Calculated properties

Formula & Space group & Case & Functional & Remark & Result \\
\hline
tetragonal Ti₂CrN₃ (110) surface & I4/mmm & 4.2 Å slab & DFT (PBE) & - & nearest-neighbor distance averaged over all atoms 2.038 Å; vertical distance between the film's topmost and bottommost nuclei 2.203 Å; shortest interatomic distance 2.026 Å \\
β-BaZn₂P₂ & - & - & DFT (PBEsol) & - & ΔEf -0.68 eV per atom \\
orthorhombic W₂S₃Se & Pmn2₁ & nanosheet, 1-layer & r²SCAN+rVV10 & doubtful & electron affinity 3.56 eV \\
orthorhombic Zn₃S₂Se (100) surface & Imm2 & 5.7 Å slab & SevenNet-0 (machine-learned potential) & - & specific surface energy 0.42 J m-2 \\